Computed values

With r2SCAN, we obtain for Fe substituting for Pd in B2 PdAl (Pm-3m) (1 in 16) (remark: doubtful) a ΔE$_{sub}$ of 1.34 eV.
Calculations on Ru substituting for Bi in SrBi2O6 (P-31m) (12.5% Ru) with rMS-RPBEl yield a net magnetic moment of the simulation cell (spin only) of 3.002 μ_B and a highest spin moment of any atom of 1.851 μ_B.
Calculations on Co at the Pt position (CoPt) (12-fold site) in Ti$_{5}$Pt$_{3}$ (#115) (1 in 12) with HSE06 yield a ΔE$_{sub}$ of 2.67 eV.
With HSE06, we obtain for Si at the Ge position (SiGe) (site 2 of 2) in ordered Ba$_{0.5}$Ca$_{0.5}$RhGe (#99) (1 in 8) a density of states within about 0.4 eV of the Fermi energy of 0.392 states/eV per atom.
With BEEF-vdW, we obtain for MoMn$_{2}$B$_{4}$(100) surface (#71) (6.0 Å film) a density of states within about 0.2 eV of the Fermi energy of 0.382 states/eV per atom, a spin polarization ratio near the Fermi energy of -13.78 % and a highest spin moment of any atom of 2.690 μ_B.
With PBEsol, we obtain for ordered Hg$_{0.4}$Zn$_{0.6}$Te (#8) a bulk elastic modulus of 46 GPa.
With PET-MAD-S 1.6+D3(BJ) (machine-learned potential), we obtain for ordered Cu$_{2}$Zn$_{0.5}$Cd$_{0.5}$SiS$_{2}$Se$_{2}$ (#1) a polycrystalline transverse sound velocity of 2.381 km/s and a θ$_{D}$^el of 294.5 K.
With PBEsol, we obtain for a neutral vacancy on the Rh sublattice (VRh) in RhAl$_{3}$ (#136) (32-atom cell) a density of states within about 0.4 eV of the Fermi energy of 0.241 states/eV per atom.